We ran r2SCAN on Ni$_8$Si$_2$Sb (C2/m) and found that its imaginary part of the interband dielectric function at 0.5 eV is 66, its imaginary part of the interband dielectric function at 0.75 eV is 43, its imaginary part of the interband dielectric function at 1 eV is 32, its imaginary part of the interband dielectric function at 1.25 eV is 30, its imaginary part of the interband dielectric function at 1.5 eV is 25 and its imaginary part of the interband dielectric function at 2 eV is 18.
We ran r2SCAN on ScAu2Al2 (P4/nmm) and found that its imaginary part of the interband dielectric function at 0.5 eV is 58, its imaginary part of the interband dielectric function at 0.75 eV is 32, its imaginary part of the interband dielectric function at 1 eV is 22, its imaginary part of the interband dielectric function at 1.25 eV is 19, its imaginary part of the interband dielectric function at 1.5 eV is 18 and its imaginary part of the interband dielectric function at 2 eV is 15.